Computed values

Calculations on the (110) surface of Hf2RhZn (P4/mmm) (11.6 Å film) with GGA-PBEsol yield a work function φ of 4.22 eV.

Calculations on a (100)-oriented tetragonal Sn2Ti2Sc2O surface (I4/mmm, No. 139) (6.2 Å thick film) with HSE yield a work function φ of 3.80 eV.

With GGA-PBEsol, we obtain for a zirconium-on-titanium substitution (site 3 of 4) in rhombohedral Ti4HfC2N3 (R3m, No. 160) (1 out of 16) an average DOS within approximately ±0.4 eV of the Fermi level of 0.325 states/eV per atom.

Calculations on trigonal SnTaHf2S8 (P3m1, No. 156) with optB88-vdW yield an average DOS within approximately ±0.4 eV of the Fermi level of 0.203 states/eV per atom.

With r²SCAN, we obtain for a neutral vacancy on the oxygen sublattice (next to 3 Al and 1 Ti) in orthorhombic TiAl4GeO10 (Amm2, No. 38) (pure-element reservoirs, 48-atom supercell) a formation energy of 6.85 eV.

Calculations on a palladium-on-copper substitution in cubic CuRhIrSi (F-43m, No. 216) (1 out of 8) with LDA (remark: doubtful: it includes the strain energy of another functional's geometry) yield a substitution energy E_sub of 1.13 eV.

Calculations on a cadmium-on-copper substitution in rhombohedral CuPdF6 (R-3, No. 148) (1 out of 4) with vdW-DF-C09 yield an average DOS within approximately ±0.4 eV of the Fermi level of 0.321 states/eV per atom, a spin polarization near EF of -65.78 %, a total spin magnetic moment of the cell of 2.987 μB and a largest atomic spin magnetic moment of 0.637 μB.

Calculations on a (001)-oriented orthorhombic ScYSb2 surface (Pmmn, No. 59) (8.4 Å thick film) with r²SCAN yield a γ_surf of 1.09 J m-2.